| Compound | Space group | Case | Functional | Remark | Result |
|---|---|---|---|---|---|
| hexagonal ZrO | - | P on the O site, 1/18 substitution | LDA | - | density of states within about 0.4 eV of the Fermi level 0.115 states/eV per atom |
| BaMn2Al9 | P6/mmm | - | PBEsol | - | density of states within about 0.4 eV of the Fermi level 0.495 states/eV per atom; spin polarisation near the Fermi level -23.42 %; shear modulus (Hill average) 49.94 GPa; Young's modulus (Hill average) 122.5 GPa; elastic constant C11 139.6 GPa; elastic constant C12 58.57 GPa |
| monoclinic Pd8AgZn2 | C2/m | - | SOGGA | - | density of states within about 0.4 eV of the Fermi level 0.854 states/eV per atom |
| trigonal Ca2Pd9Sb4 | P-3m1 | - | PBEsol | - | density of states within about 0.4 eV of the Fermi level 0.478 states/eV per atom |
| hexagonal Ca2Mg3Ir | P6_3/mmc | Zr on the Ca site, 1/12 substitution | vdW-DF | - | density of states within about 0.4 eV of the Fermi level 0.608 states/eV per atom |
| orthorhombic CrZr2TaC4 | Cmmm | neutral vacant Cr site, supercell size: 32 atoms | r2SCAN | - | density of states within about 0.4 eV of the Fermi level 0.227 states/eV per atom; spin polarisation near the Fermi level 28.84 %; net spin moment of the cell 5.189 μB; largest spin moment on one atom 2.414 μB |
| cubic AuInSn | F-43m | Ga on the In site, 1/8 substitution | LDA | doubtful | density of states within about 0.4 eV of the Fermi level 0.337 states/eV per atom |
| trigonal Mg3TiZn8 | P3m1 | Cd on the Mg site (next to 4 Mg and 12 Zn), 1/9 substitution | HSE06 | - | density of states within about 0.4 eV of the Fermi level 0.344 states/eV per atom |
| hexagonal NbMo2N3 | P6_322 | - | v2-sregTM | - | density of states within about 0.4 eV of the Fermi level 0.456 states/eV per atom |
| Mo5B2P | Fmmm | As substituting for P, 1 in 4 | r²SCAN+SOC | - | density of states within about 0.4 eV of the Fermi level 0.620 states/eV per atom |
| Ba4In2O | P21/m | N substituting for O, 1 in 4 | r2SCAN | - | density of states within about 0.4 eV of the Fermi level 0.716 states/eV per atom |
| Pt6NbAl8 | P-31m | far pair | HSE06 | - | density of states within about 0.4 eV of the Fermi level 0.220 states/eV per atom |